Simulation summary

We ran DFT-PBE on neutral Si_Co in IrCo3Si4 [#146] (32-atom cell, from the pure elements) (remark: doubtful: it includes the strain energy of another functional's geometry) and found that its E_form is 3.88 eV. We ran DFT-PBEsol on neutral V_Ta in TaSi4C5 [#156] (40-atom cell, from the pure elements) and found that its E_form is 3.62 eV. When neutral V_N (next to 4 Al) in GaAl2N3 [#156] (24-atom cell, from the pure elements) is calculated with WC (remark: doubtful: it includes the strain energy of another functional's geometry), the E_form is 5.98 eV. When a neutral N vacancy (next to 6 In) in ScIn3N4 [Pm-3m] (32-atom cell, from the pure elements) is calculated with DFT (LDA) (remark: doubtful: it includes the strain energy of another functional's geometry), the E_form is 2.01 eV. We ran PET-OMAD-S (machine-learned potential) on a neutral Ge vacancy in Ru4GeSi3 [R3] (32-atom cell, from the pure elements) and found that its E_form is 2.53 eV. We ran r2SCAN+D3(BJ)-ATM on neutral V_Al (site 3 of 3) in D023 ZrAl3 [#139] (40-atom cell, Al-rich) and found that its E_form is 2.01 eV. When neutral V_Al (site 4 of 4) in Ga2Al4PAs5 [#8] (36-atom cell, from the pure elements) is calculated with PBE+D4 (remark: doubtful: it includes the strain energy of another functional's geometry), the E_form is 3.90 eV. When a neutral O vacancy (next to 2 Al and 1 Ge) in Ga2Al2GeO8 [C2/m] (39-atom cell, from the pure elements) is calculated with DFT (LDA) (remark: doubtful: it includes the strain energy of another functional's geometry), the E_form is 5.84 eV. We ran DFT-PBE on a neutral H interstitial in zinc blende ZnS [F-43m] (32-atom cell, Zn-rich) (remark: doubtful: it includes the strain energy of another functional's geometry) and found that its E_form is 2.81 eV. When neutral V_Cu (12-fold site) in Mg3PdCu8 [#115] (24-atom cell, from the pure elements) is calculated with DFT-PBEsol, the E_form is 1.13 eV. We ran SevenNet-l3i5+D3(BJ) (machine-learned potential) on neutral H_i in cubic SrTiO3 [#221] (40-atom cell, from the pure elements) and found that its E_form is 3.10 eV. When neutral V_Mo in WMo2Si6 [#21] (36-atom cell, from the pure elements) is calculated with PET-OMat-S (machine-learned potential), the E_form is 2.88 eV. When a neutral Te vacancy (site 4 of 4) in WMo3Te8 [P-6m2] (36-atom cell, from the pure elements) is calculated with PET-OMat-S (machine-learned potential) (remark: doubtful: it includes the strain energy of another functional's geometry), the E_form is 2.69 eV. When a neutral C vacancy (site 2 of 3) in 6H-SiC [P63mc] (48-atom cell, C-rich) is calculated with DFT-PBEsol, the E_form is 3.98 eV. We ran DFT-PBEsol on neutral V_Ga in ordered In0.75Ga0.25P0.25Sb0.75 [#38] (32-atom cell, from the pure elements) (remark: doubtful) and found that its E_form is 1.76 eV. When neutral V_P (site 2 of 4) in ordered Ga0.25Al0.75P [#1] (32-atom cell, from the pure elements) is calculated with DFT-PBEsol (remark: doubtful: it relaxed to a cell whose proportions differ from the given one's by over 8%), the E_form is 3.97 eV. When neutral Si_Zn (site 2 of 2) in ZnSiO3 [#8] (30-atom cell, from the pure elements) is calculated with DFT-PBE (remark: doubtful: it includes the strain energy of another functional's geometry), the E_form is -1.14 eV. We ran PBE+D3(BJ) on neutral H_i in sudovikovite (PtSe2) (under +1.5% of biaxial strain in the (0001) plane, 27-atom cell, Pt-rich) and found that its E_form is 0.76 eV. When neutral Si_Ge (next to 1 Ge and 3 Si) in ordered Ge0.375Si0.625 [#35] (32-atom cell, Ge-rich) is calculated with optB86b-vdW (remark: doubtful: it includes the strain energy of another functional's geometry), the E_form is -0.12 eV. We ran PET-MAD-S 1.6 (machine-learned potential) on neutral V_As (next to 4 In) in InGaNAs [#156] (32-atom cell, from the pure elements) and found that its E_form is 0.14 eV. We ran MACE-MPA-0 (machine-learned potential) on neutral V_Cd in wurtzite CdTe (36-atom cell, Cd-rich) and found that its E_form is 1.42 eV. We ran DFT-PBE on neutral V_Zr (site 2 of 3) in ordered ZrS1.5Se0.5 [#164] (36-atom cell, from the pure elements) (remark: doubtful: it includes the strain energy of another functional's geometry) and found that its E_form is 6.99 eV. We ran LAK on a neutral C interstitial in Mg [Fm-3m] (27-atom cell, from the pure elements) (remark: doubtful: it includes the strain energy of another functional's geometry) and found that its E_form is 0.85 eV. When neutral V_In (next to 8 Ta) in Ta6In5 [#194] (44-atom cell, Ta-rich) is calculated with PET-MAD-S 1.6 (machine-learned potential), the E_form is 2.82 eV. We ran DFT (LDA) on neutral O_i in SrMg2 [#194] (36-atom cell, Mg-rich) and found that its E_form is -5.14 eV. When neutral V_Ge (next to 2 Ge and 2 Pb) in PbGe3 [#115] (32-atom cell, Ge-rich) is calculated with PBE+rVV10L (remark: doubtful: it includes the strain energy of another functional's geometry), the E_form is 0.73 eV. We ran DFT-r2SCAN on neutral V_Ge (next to 1 C) in Ge3C [#186] (32-atom cell, Ge-rich) (remark: doubtful: it includes the strain energy of another functional's geometry) and found that its E_form is 0.38 eV. We ran DFT (LDA) on neutral Ge_Se (site 2 of 2) in ordered Sn0.2Ge0.8Se0.4Te0.6 [#8] (30-atom cell, from the pure elements) (remark: doubtful: it includes the strain energy of another functional's geometry) and found that its E_form is 1.70 eV. We ran DFT-PBEsol on neutral Na_i in sulfohalite (Na6S2O8FCl) (36-atom cell, from the pure elements) and found that its E_form is 2.51 eV. We ran DFT (LDA) on neutral V_Pd (8-fold site) in SrPd5 [#191] (36-atom cell, Pd-rich) and found that its E_form is 1.69 eV. We ran optB88-vdW on neutral V_Te (next to 3 Nb) in NbMoTe4 [#187] (24-atom cell, from the pure elements) (remark: doubtful: it includes the strain energy of another functional's geometry) and found that its E_form is 1.92 eV. We ran DFT-PBE on neutral V_Ga in zinc-blende GaN (32-atom cell, Ga-rich) and found that its E_form is 6.89 eV.